Formula	Functional	Remark	Reaction enthalpy at 298 K [kJ mol⁻¹]
gas-phase reaction IrCl3 → IrCl2 + Cl	PBE0-D3(BJ)	not checked against measurements; spin-orbit coupling is treated only roughly	249.5